| crystal | symmetry | case | functional | remark | formation energy per atom [eV/atom] |
|---|---|---|---|---|---|
| ScInN2 | P-3m1 | - | DFT-LDA | - | -1.4 |
| Ge2Al2Te5 | No. 164 | - | PET-MAD-S 1.6 (machine-learned potential) | doubtful: it includes the strain energy of another functional's geometry | -0.3 |
| cesium strontium iodide | No. 221 | - | PET-OMat-S (machine-learned potential) | - | -1.8 |
| SrSnSe2Te | - | sheet | PET-OMat-S (machine-learned potential) | doubtful: it includes the strain energy of another functional's geometry | -0.6 |